{"compound": "LaNbS4", "space_group": "C2/c", "method": "PBEsol+DMFT", "theoretical E_g [eV]": 0.66}
{"compound": "tetragonal Sc2HfInC", "space_group": "P4/mmm, #123", "system": "+1% uniaxial strain along [110]", "method": "HSE06 hybrid DFT", "theoretical E_g [eV]": 0.00}
{"compound": "monoclinic SrY2F8", "space_group": "C2/m, #12", "system": "-1.5% uniaxial strain along [001], other dimensions held", "method": "r2SCAN meta-GGA", "theoretical E_g [eV]": 7.92}
{"compound": "orthorhombic barium silicide", "space_group": "Pnma, #62", "lab value": "band gap = 1.3 eV", "method": "CAM-B3LYP", "theoretical E_g [eV]": 4.16}